The (11-1) surface of GdO2 (C2/m) (ending in O over O and Gd) was studied in r2SCAN, where its μ_loc (topmost Gd atoms) equals 6.85 μ_B.
Within r2SCAN+U, the O9 P2 Si1 V1(100) surface (P4/ncc, tetragonal) (terminated by a half layer of O over P, a half layer of O, O, O, VSiO, O, O, 2 O, P, P, 2 O and O) is found to have a μ_loc (topmost V atoms) of 0.72 μ_B.